Calculations on the (0 1 0) surface plane of Ga3PSb2 [#44] (19.0 Å thick film) with DFT-HSE06 (remark: doubtful: the step to a band edge, which was taken from another method's bands, may not hold here) yield an ionisation energy of 4.91 eV.
Calculations on the (11-20) surface of Cr2Te3 [R-3] (13.5 Å film) with PET-OMat-S (machine-learned potential) yield a surface energy of 0.49 J m⁻².